DFT results

Q: What does PET-OMat-S+D3(BJ) (machine-learned potential) give for HfSSe (C2/m) (+2.4% shear strain between [010] and [100]) (remark: without LO-TO splitting)?
A: The highest optical phonon frequency at Γ is 310 cm⁻¹.